crystal	symmetry	case	functional	formation energy E<sub>f</sub> [eV]
Ti<sub>2</sub>VGe<sub>2</sub>	P4/mbm, No. 127	neutral titanium-on-germanium antisite defect (Ti<sub>Ge</sub>), 30-atom cell, from the pure elements	SevenNet-l3i5 (machine-learned potential)	2.1